{"compound": "hexagonal PdLuGe", "space_group": "P63mc", "method": "DFT-r2SCAN", "D(E) averaged from about 0.2 eV below to about 0.2 eV above EF [states/eV per atom]": 0.495}
{"compound": "γ''-NbNi3", "space_group": "I4/mmm", "method": "WC", "D(E) averaged from about 0.2 eV below to about 0.2 eV above EF [states/eV per atom]": 0.413, "average vF [10⁵ m/s]": 4.060}
{"compound": "trigonal CuAgIrRu", "space_group": "P3m1", "method": "DFT-PBE", "D(E) averaged from about 0.2 eV below to about 0.2 eV above EF [states/eV per atom]": 0.748, "average vF [10⁵ m/s]": 4.736}
{"compound": "tetragonal HfTiCN", "space_group": "P4/mmm", "method": "PBE+SOC", "D(E) averaged from about 0.2 eV below to about 0.2 eV above EF [states/eV per atom]": 0.286, "average vF [10⁵ m/s]": 6.811}
{"compound": "C15 V2Ta", "space_group": "Fd-3m", "system": "ε_biax = +3% in the (001) plane, all other strains zero", "method": "DFT (LDA)", "D(E) averaged from about 0.2 eV below to about 0.2 eV above EF [states/eV per atom]": 1.307, "strain energy per atom [meV per atom]": 34.93, "average of the two in-plane principal stresses (tension taken as positive) [GPa]": 12.50}
{"compound": "hexagonal TaB2", "system": "-1.2% strain applied along the [11-20] axis", "method": "DFT-PBE", "D(E) averaged from about 0.2 eV below to about 0.2 eV above EF [states/eV per atom]": 0.350, "average vF [10⁵ m/s]": 8.481, "strain energy per atom [meV per atom]": 2.315, "σ_uniaxial (tensile > 0) [GPa]": -6.215}
{"compound": "hexagonal InAg", "space_group": "P-6m2", "method": "PBE+D3", "D(E) averaged from about 0.2 eV below to about 0.2 eV above EF [states/eV per atom]": 0.273, "average vF [10⁵ m/s]": 11.83}
{"compound": "δ-Ni2Al3", "method": "WC", "D(E) averaged from about 0.2 eV below to about 0.2 eV above EF [states/eV per atom]": 0.257}